Al substituting for Si close to the interface of SiO2 with the polar 4H-SiC surfaces, 5.9 Å inside 4H-SiC from interface 1, where its Si face (0001) meets SiO2, site bonded to 4 C by hybrid DFT (HSE06) (remark: one site in one model; this method missed its lab check) => optical transition level for charge 0 → -1 above EV of 4H-SiC 1.19 eV, E_relax after vertical transition (0 → -1) 0.63 eV, configuration-coordinate difference ΔQ between the 0 and -1 charge states 1.5 amu^½ Å
near-interface carbon interstitial in Al2O3/4H-SiC(0001), 1.7 Å inside the a-Al2O3 layer, measured from interface 2 with the C-face (000-1) of 4H-SiC, charge 0: bonded to 1 Al + 2 O, charge -4: bonded to 2 Al + 1 O by hybrid DFT (HSE06) (remark: one site in one model; one charge is only metastable; the glass itself may hold the carrier; includes a wider rearrangement of the stack; involves a charge that breaks a bond of the interface's own; the defect moves or rebonds away from this site; not converged with the cell's size; this method missed its lab check; includes rebonding) => optical transition level for charge -3 → -2 above EV of 4H-SiC 0.50 eV, E_relax after vertical transition (-3 → -2) 2.71 eV, configuration-coordinate difference ΔQ between the -2 and -3 charge states 16.8 amu^½ Å